{"formula": "α-quartz SiO2(10-10) with 7.6 vicinal silanols per nm²", "case": "adsorbed product of the step O-H* + SiMe3(NMe2) → O-SiMe3* + HNMe2, coverage 0.76 per nm²", "xc": "r²SCAN on r²SCAN+rVV10 geometries", "remark": "the product may have lower forms", "ΔE_vac (adsorbate-covered minus adsorbate-free surface) [eV]": -0.33}